Within r2SCAN+rVV10, a film of tetragonal NbP(001) on tetragonal AgLaOS(001) is found to have a shortest distance across of 2.45 Å.